the reaction AlH3(N(CH3)3)* → AlH2(N(CH3)3)* + H* on Al-terminated RuAl(100) precovered with 2.5 acac per nm², 1.61 nm² cell, acac: acetylacetonate by rev-vdW-DF2 → length of the breaking Al-H bond in the transition state 3.32 Å, magnitude of the imaginary vibrational wavenumber at the saddle point, slab kept rigid 209 cm⁻¹, Q<sub>ads</sub>^TS (Bader, net) -0.44 e, ΔE<sub>ZPE</sub>‡ for the forward reaction -0.10 eV
reaction AlH2(N(CH3)2)* → AlH(N(CH3)2)* + H* on Al-terminated γ-TiAl(110) by rev-vdW-DF2 (remark: the saddle is mainly another motion than the bond's breaking) → length of the breaking Al-H bond in the transition state 1.92 Å, magnitude of the imaginary vibrational wavenumber at the saddle point, slab kept rigid 234 cm⁻¹, Q<sub>ads</sub>^TS (Bader, net) -1.29 e, ΔE<sub>ZPE</sub>‡ for the forward reaction -0.02 eV
dissociation of adsorbed AlH(CH<sub>3</sub>)Cl into Al(CH<sub>3</sub>)Cl* and H* on Al-terminated Al<sub>3</sub>Ta(110) by rev-vdW-DF2 → length of the breaking Al-H bond in the transition state 2.58 Å, magnitude of the imaginary vibrational wavenumber at the saddle point, slab kept rigid 361 cm⁻¹, Q<sub>ads</sub>^TS (Bader, net) -1.03 e, ΔE<sub>ZPE</sub>‡ for the forward reaction -0.06 eV
reaction AlH(iPr-amd)* → Al(iPr-amd)* + H* on Al/Ni-terminated NiAl(110), iPr-amd: N,N'-diisopropylacetamidinate by rev-vdW-DF2 → length of the breaking Al-H bond in the transition state 2.57 Å, magnitude of the imaginary vibrational wavenumber at the saddle point, slab kept rigid 259 cm⁻¹, Q<sub>ads</sub>^TS (Bader, net) 0.61 e, ΔE<sub>ZPE</sub>‡ for the forward reaction -0.05 eV
the reaction AlHCl* → AlCl* + H* on Al/Rh-terminated RhAl(110) by rev-vdW-DF2 → length of the breaking Al-H bond in the transition state 2.41 Å, magnitude of the imaginary vibrational wavenumber at the saddle point, slab kept rigid 266 cm⁻¹, Q<sub>ads</sub>^TS (Bader, net) 0.82 e, ΔE<sub>ZPE</sub>‡ for the forward reaction -0.03 eV
reaction AlH(Cp)* → Al(Cp)* + H* on Al/Co-terminated CoAl(110) by rev-vdW-DF2 → length of the breaking Al-H bond in the transition state 2.36 Å, magnitude of the imaginary vibrational wavenumber at the saddle point, slab kept rigid 246 cm⁻¹, Q<sub>ads</sub>^TS (Bader, net) -0.35 e, ΔE<sub>ZPE</sub>‡ for the forward reaction -0.02 eV
the reaction AlH(N(CH3)2)* → Al(N(CH3)2)* + H* on Al/Ir-terminated IrAl(110) by rev-vdW-DF2 → length of the breaking Al-H bond in the transition state 2.94 Å, magnitude of the imaginary vibrational wavenumber at the saddle point, slab kept rigid 371 cm⁻¹, Q<sub>ads</sub>^TS (Bader, net) 1.11 e, ΔE<sub>ZPE</sub>‡ for the forward reaction -0.06 eV
dissociation of adsorbed AlH<sub>2</sub>Br into adsorbed AlHBr and H on the Al/Sc-terminated Al<sub>3</sub>Sc(111) surface by rev-vdW-DF2 → length of the breaking Al-H bond in the transition state 1.89 Å, magnitude of the imaginary vibrational wavenumber at the saddle point, slab kept rigid 55 cm⁻¹, Q<sub>ads</sub>^TS (Bader, net) -0.99 e, ΔE<sub>ZPE</sub>‡ for the forward reaction -0.05 eV
the reaction AlHCl2* → AlCl2* + H* on Mo(110) by rev-vdW-DF2 → length of the breaking Al-H bond in the transition state 2.11 Å, magnitude of the imaginary vibrational wavenumber at the saddle point, slab kept rigid 574 cm⁻¹, Q<sub>ads</sub>^TS (Bader, net) -0.32 e, ΔE<sub>ZPE</sub>‡ for the forward reaction -0.06 eV
reaction AlH(hfac)* → Al(hfac)* + H* on Ir(111), hfac: hexafluoroacetylacetonate by rev-vdW-DF2 (remark: the barrier may be far too high, as the path may not begin at the reactant's lowest pose) → length of the breaking Al-H bond in the transition state 2.49 Å, magnitude of the imaginary vibrational wavenumber at the saddle point, slab kept rigid 314 cm⁻¹, Q<sub>ads</sub>^TS (Bader, net) 0.38 e, ΔE<sub>ZPE</sub>‡ for the forward reaction -0.04 eV
AlH<sub>3</sub>(N(CH<sub>3</sub>)<sub>3</sub>)* → AlH<sub>2</sub>(N(CH<sub>3</sub>)<sub>3</sub>)* + H* on Co(0001) by rev-vdW-DF2 (remark: it probably has a faster way to split) → length of the breaking Al-H bond in the transition state 2.18 Å, magnitude of the imaginary vibrational wavenumber at the saddle point, slab kept rigid 453 cm⁻¹, Q<sub>ads</sub>^TS (Bader, net) 0.70 e
the reaction AlHCl2* → AlCl2* + H* on Ru(0001) by rev-vdW-DF2 → length of the breaking Al-H bond in the transition state 2.48 Å, magnitude of the imaginary vibrational wavenumber at the saddle point, slab kept rigid 345 cm⁻¹, Q<sub>ads</sub>^TS (Bader, net) 0.33 e, ΔE<sub>ZPE</sub>‡ for the forward reaction -0.07 eV